| formula | space group | case | theory | remark | result | measured |
|---|---|---|---|---|---|---|
| barium copper silicide BaCu2Si | #194 | (11-20) facet | DFT-r2SCAN | - | surface energy σ 0.85 J/m² | - |
| ZrNbTe8 | P4/mcc | - | r²SCAN+rVV10 | - | volume 30.2 A^3/atom | - |
| Ge1 Ni1 Sb2 | #14 | - | DFT-r2SCAN | - | formation enthalpy -0.10 eV/atom | - |
| potassium palladium scandium telluride K5Pd7Sc5Te19 | #156 | - | DFT-PBEsol | - | ρ_calc 6.08 g/cm³; formation energy with respect to competing phases 43 meV per atom; total density of states (TDOS) at EF 0.31 per eV per atom | - |
| Hf2SbSe6 | P-31m | (0001) surface | r²SCAN+rVV10 | - | surface energy σ 0.15 J/m² | - |
| iron cobalt germanide Fe3Co4Ge | #123 | - | DFT-r2SCAN | - | formation enthalpy -0.21 eV/atom | - |
| LuRu2Si2 | I4/mmm | - | DFT-r2SCAN | - | net spin moment 0.00 μ_B/atom | - |
| Ba2 Ga1 O6 Sb1 | #225 | (311) facet | DFT-r2SCAN | - | surface energy σ 1.15 J/m² | - |
| Wadsley–Roth Nb9O21(PO4) | #82 | - | an optimally tuned hybrid with spin-orbit coupling | - | theoretical Eg 4.00 eV | - |
| Ta2Si3As | P21/m | - | DFT-r2SCAN | - | bulk modulus K 178 GPa | - |
| B1 O1 Sc2 | #63 | - | DFT-r2SCAN | - | bulk modulus K 156 GPa | - |
| beryllium gallium oxide BeGa2O4 | #9 | - | DFT-r2SCAN | - | net spin moment 0.00 μ_B/atom | - |
| zinc telluride ZnTe2 | #113 | - | r²SCAN+rVV10 | - | net spin moment 0.00 μ_B/atom | - |
| Cu-Al compound Cu4Al3 | #148 | - | DFT-r2SCAN | - | ρ_calc 6.30 g/cm³; formation energy with respect to competing phases 24 meV per atom; E_coh 3.98 eV/atom; total density of states (TDOS) at EF 0.15 per eV per atom | Cu4Al3 (ζ): density 5.6 g/cm³ |
| AgAu3Sc4O8 | P2/m | (12-1) surface | DFT-r2SCAN | - | surface energy σ 0.83 J/m² | - |
| lanthanum bismuth nitride La2BiN | #129 | (100) facet | PET-MAD | - | non-dissociative NH3 adsorption energy for structures optimised and evaluated with a machine-learning interatomic potential -0.96 eV | - |
| Ag1 K1 O14 Sc2 V4 | #7 | (010) facet, slab: large | the study of adsorption in HSE06 (starting from r²SCAN's structures) | - | adsorption energy E_ads of O at the HSE06 level 3.38 eV | - |
| YWC2 | Pnma | - | DFT-r2SCAN | - | formation enthalpy -0.38 eV/atom | - |
| Ni1 O10 P2 V2 | #14 | - | r²SCAN+U | - | formation enthalpy -2.37 eV/atom | - |
| yttrium zirconium nitride YZr4N4 | #87 | - | DFT-r2SCAN | - | shear modulus 126 GPa; Young's modulus E 313 GPa | - |
| palladium hafnium oxide PdHf11O24 | #1 | (001) facet | DFT-r2SCAN | may be polar | surface energy σ 1.33 J/m² | - |
| B1 Na1 O4 Si1 | #82 | - | r²SCAN+rVV10 | - | formation enthalpy -2.75 eV/atom | - |
| B1 O6 Y3 | #36 | - | DFT-r2SCAN | - | formation enthalpy -3.52 eV/atom | - |
| N5 O2 Zr5 | #12 | (101) facet | DFT-r2SCAN | - | WF 3.71 eV | - |
| In1 O6 Te1 Tl1 | #102 | (100) facet | r²SCAN+rVV10 | - | surface energy σ 1.25 J/m² | - |
| potassium nickel tin oxide K18Ni10Sn11O40 | #1 | - | r²SCAN+U | the magnetic order is undecided | μ_0M_s 0.22 T | - |
| Ta-Ga-Al compound TaGa2Al | #123 | - | DFT-r2SCAN | - | formation enthalpy -0.05 eV/atom | - |
| yttrium chromium boride Y2CrB6 | #55 | (100) facet | DFT-r2SCAN | - | surface energy σ 2.76 J/m² | - |
| La2ZnRhO6 | P21/c | - | DFT-r2SCAN | - | ρ_calc 7.23 g/cm³; formation energy with respect to competing phases -10 meV per atom; E_coh 5.69 eV/atom | - |
| Mn-Fe-Ga-Al compound Mn2FeGaAl2 | #12 | - | DFT-r2SCAN | - | volume 13.6 A^3/atom | - |
| B1 Ba1 O5 P1 | #154 | - | DD-RSH-CAM with spin-orbit coupling | - | theoretical Eg 10.00 eV | - |
| ordered Hf2.5Zr0.5S4 | #8 | - | revTPSS | - | net spin moment 0.00 μ_B/atom | - |